hexagonal Zr3Co2PtAl3 in #189 by OFR2 → average DOS within approximately ±0.4 eV of the Fermi level 0.595 states/eV per atom
monoclinic Ti4Mo2Si5 in #15, As atom occupying a Si lattice site (AsSi) (next to 4 Mo, 2 Si and 4 Ti), 1 out of 20 by SOGGA11 → average DOS within approximately ±0.4 eV of the Fermi level 0.527 states/eV per atom
tetragonal MgHf4Zr5 in #123 by SG4 → average DOS within approximately ±0.4 eV of the Fermi level 1.288 states/eV per atom
Zr3CN in R3m, Mo substituting for Zr (next to 3 N), 1 in 21 by r2SCAN+D3(BJ) → average DOS within approximately ±0.4 eV of the Fermi level 0.497 states/eV per atom
CoPt5 in P-62m, Al substituting for Pt (next to 2 Co and 10 Pt), 1 in 30 by PBEsol → average DOS within approximately ±0.4 eV of the Fermi level 1.336 states/eV per atom, degree of spin polarisation around EF -31.53 %, largest local magnetic moment (spin contribution) 2.100 μ_B
cubic Sc6ZrS8 in #225 by PBEsol → average DOS within approximately ±0.4 eV of the Fermi level 0.470 states/eV per atom
tetragonal AuAg2In in #119, Hg atom occupying an In lattice site (HgIn), 1 out of 8 by PBEsol → average DOS within approximately ±0.4 eV of the Fermi level 0.303 states/eV per atom
rhombohedral HfTaVC2 in #160, neutral missing Hf atom (Va(Hf)), supercell size: 35 atoms by HSE06 → average DOS within approximately ±0.4 eV of the Fermi level 0.361 states/eV per atom
tetragonal MgAg2Zn in #123 by HSEsol+SOC → average DOS within approximately ±0.4 eV of the Fermi level 0.231 states/eV per atom
orthorhombic Ta3W2Mo2 in #69 by PBEsol → average DOS within approximately ±0.4 eV of the Fermi level 0.617 states/eV per atom
monoclinic TaW3S5Te3 in #6 by HSE06 → average DOS within approximately ±0.4 eV of the Fermi level 0.311 states/eV per atom
cubic YRhPdIn in #216 by r2SCAN+D3(BJ)-ATM+SOC → average DOS within approximately ±0.4 eV of the Fermi level 0.597 states/eV per atom
NbMoSi in Pnma by r2SCAN+rVV10 → average DOS within approximately ±0.4 eV of the Fermi level 0.636 states/eV per atom
hexagonal MgB2, Na atom occupying a Mg lattice site (NaMg), 1 out of 8 by PBEsol → average DOS within approximately ±0.4 eV of the Fermi level 0.236 states/eV per atom
L12 Fe3Pt, Au atom occupying a Pt lattice site (AuPt), 1 out of 8 by r2SCAN → average DOS within approximately ±0.4 eV of the Fermi level 0.849 states/eV per atom, degree of spin polarisation around EF -75.04 %, total spin moment per cell 74.05 μ_B, largest local magnetic moment (spin contribution) 3.085 μ_B
rhombohedral Fe2O3 in #167, Be atom occupying a Fe lattice site (BeFe), 12.5% Be doping by PBEsol → average DOS within approximately ±0.4 eV of the Fermi level 0.648 states/eV per atom, degree of spin polarisation around EF -55.31 %, total spin moment per cell 12 μ_B, largest local magnetic moment (spin contribution) 3.608 μ_B
tetragonal YV4Fe8 in #139, Ta atom occupying a vanadium lattice site (Ta(V)), 1 out of 8 by PBEsol (remark: doubtful) → average DOS within approximately ±0.4 eV of the Fermi level 1.186 states/eV per atom, degree of spin polarisation around EF -6.01 %, total spin moment per cell 15.22 μ_B, largest local magnetic moment (spin contribution) 1.334 μ_B
MnFe2Co4Pd2 in P3m1, Ni substituting for Pd (site 2 of 2), 25% Ni by HSE06 → average DOS within approximately ±0.4 eV of the Fermi level 0.353 states/eV per atom, degree of spin polarisation around EF -36.72 %, total spin moment per cell 38.98 μ_B, largest local magnetic moment (spin contribution) 3.969 μ_B
trigonal Ti3FeAl3Si2 in #157, Ga atom occupying a Si lattice site (GaSi), 1 out of 6 by HSE12s → average DOS within approximately ±0.4 eV of the Fermi level 0.399 states/eV per atom
monoclinic Fe5Co in #10 by LDA → average DOS within approximately ±0.4 eV of the Fermi level 0.930 states/eV per atom, degree of spin polarisation around EF 10.24 %, largest local magnetic moment (spin contribution) 2.503 μ_B
La2Ni2GeAs in P-6m2, neutral Ge-on-As antisite, 24-atom cell by r2SCAN → average DOS within approximately ±0.4 eV of the Fermi level 0.727 states/eV per atom
orthorhombic Cu2GeSe3 by vdW-DF-cx → average DOS within approximately ±0.4 eV of the Fermi level 0.192 states/eV per atom
hexagonal Ta3Bi2S6 in #193 by HSE06 → average DOS within approximately ±0.4 eV of the Fermi level 0.304 states/eV per atom
rhombohedral Ti3W3Al2 in #155, Ta atom occupying a W lattice site (TaW), 1 out of 12 by OFR2 → average DOS within approximately ±0.4 eV of the Fermi level 1.043 states/eV per atom